First-principles data

When tetragonal Sr₂Pt₄P₃ (space group I4̄m2) is calculated with DFT (r2SCAN), the Sr-4d N(EF) per eV per Sr atom is 0.20, the Pt-5d N(EF) per eV per Pt atom is 0.68 and the P-3p N(EF) per eV per P atom is 0.41. We ran DFT (r2SCAN) on monoclinic Pd₆PtBi₂ (space group C2/m) and found that its Pd-4d N(EF) per eV per Pd atom is 0.43, its Pt-5d N(EF) per eV per Pt atom is 0.50, its Bi-6s N(EF) per eV per Bi atom is 0.16 and its Bi-6p N(EF) per eV per Bi atom is 0.37. When Ca2ScGaO (space group P4/mmm) is calculated with DFT (r2SCAN), the Ca-3d N(EF) per eV per Ca atom is 0.13, the Sc-3d N(EF) per eV per Sc atom is 0.34, the Ga-4s N(EF) per eV per Ga atom is 0.003, the Ga-4p N(EF) per eV per Ga atom is 0.11 and the O-2p N(EF) per eV per O atom is 0.001. When monoclinic Zr₂Ti₂Co (space group C2/m) is calculated with DFT (r2SCAN), the Zr-4d N(EF) per eV per Zr atom is 0.98, the Ti-3d N(EF) per eV per Ti atom is 1.28 and the Co-3d N(EF) per eV per Co atom is 0.71. When tetragonal Pd₅Cu₂Ag (space group I4/mmm) is calculated with DFT (r2SCAN), the Pd-4d N(EF) per eV per Pd atom is 0.78, the Cu-3d N(EF) per eV per Cu atom is 0.13 and the Ag-4d N(EF) per eV per Ag atom is 0.065. We ran r2SCAN+rVV10 on monoclinic FrCr₅Te₈ (space group C2/m) and found that its Cr-3d N(EF) per eV per Cr atom is 0.20, its Te-5s N(EF) per eV per Te atom is 0.010 and its Te-5p N(EF) per eV per Te atom is 0.21. We ran DFT (r2SCAN) on hexagonal Sc₅ZrIn₃ (space group P6₃/mcm) and found that its Sc-3d N(EF) per eV per Sc atom is 0.99, its Zr-4d N(EF) per eV per Zr atom is 0.45, its In-5s N(EF) per eV per In atom is 0.005 and its In-5p N(EF) per eV per In atom is 0.14. When orthorhombic TaRuSi (space group Pnma) is calculated with DFT (r2SCAN), the Ta-5d N(EF) per eV per Ta atom is 0.87, the Ru-4d N(EF) per eV per Ru atom is 0.77 and the Si-3p N(EF) per eV per Si atom is 0.13. When tetragonal La₅Cu₄Zn (space group P4/mmm) is calculated with DFT (r2SCAN), the La-5d N(EF) per eV per La atom is 1.09, the La-4f N(EF) per eV per La atom is 0.12, the Cu-3d N(EF) per eV per Cu atom is 0.12 and the Zn-3d N(EF) per eV per Zn atom is 0.027. When ZrW6Mo (space group P4/mmm) is calculated with DFT (r2SCAN), the Zr-4d N(EF) per eV per Zr atom is 0.28, the W-5d N(EF) per eV per W atom is 0.35 and the Mo-4d N(EF) per eV per Mo atom is 0.22. We ran DFT (r2SCAN) on IrZn8 (space group I4/mmm) and found that its Ir-5d N(EF) per eV per Ir atom is 0.41 and its Zn-3d N(EF) per eV per Zn atom is 0.007. When rhombohedral Sc₄Cu₂GaAl (space group R3̄m) is calculated with DFT (r2SCAN), the Sc-3d N(EF) per eV per Sc atom is 0.88, the Cu-3d N(EF) per eV per Cu atom is 0.13, the Ga-4s N(EF) per eV per Ga atom is 0.004, the Ga-4p N(EF) per eV per Ga atom is 0.21 and the Al-3p N(EF) per eV per Al atom is 0.16. We ran DFT (r2SCAN) on rhombohedral Ti₈C₄O₃N (space group R3̄m) and found that its Ti-3d N(EF) per eV per Ti atom is 0.65, its C-2p N(EF) per eV per C atom is 0.065, its O-2p N(EF) per eV per O atom is 0.092 and its N-2p N(EF) per eV per N atom is 0.11. We ran DFT (r2SCAN) on ZrAsP (space group Pnma) and found that its Zr-4d N(EF) per eV per Zr atom is 0.16, its As-4s N(EF) per eV per As atom is 0.013, its As-4p N(EF) per eV per As atom is 0.054 and its P-3p N(EF) per eV per P atom is 0.067. We ran DFT (r2SCAN) on orthorhombic PdCu₁₄Si (space group Amm2) and found that its Pd-4d N(EF) per eV per Pd atom is 0.25, its Cu-3d N(EF) per eV per Cu atom is 0.11 and its Si-3p N(EF) per eV per Si atom is 0.53. When monoclinic Ca₂Yb(BO₃)₂ (space group C2/m) is calculated with DFT (r2SCAN), the Ca-3d N(EF) per eV per Ca atom is 0.007, the Yb-5d N(EF) per eV per Yb atom is 0.004, the Yb-4f N(EF) per eV per Yb atom is 1.93, the B-2p N(EF) per eV per B atom is 0.003 and the O-2p N(EF) per eV per O atom is 0.004.